Q: What does r2SCAN+rVV10 give for a surface Ni atom (bonded to 6 Al and 4 Ni, and to Si of the adsorbate; 0.1 Å below the adsorbate-free surface's top heavy atom) beside intact adsorbed SiH3 on bare, unpassivated (110) NiAl (coverage 1.08 per nm²)?
A: The shortest bond length Ni-Al is 2.42 Å, the longest bond length Ni-Al is 2.52 Å, the shortest bond length Ni-Ni is 2.76 Å, the longest bond length Ni-Ni is 2.94 Å and the bond length Ni-Si (to the adsorbate) is 2.27 Å.